Calculated properties

1. aluminum nitride, (Ti_Al + O_N) complex, charge +1, spin 1/2, about Cs symmetry, nucleus: Al with 4 N at 1.89 to 1.90 Å, 3.18 Å from the atom with the most spin, mean of 2 alike: DFT-HSE06 (remark: the isotropic part lacks core polarization) a_iso(²⁷Al) 3.68 MHz, b(²⁷Al) = (A∥ − A_iso)/2 0.66 MHz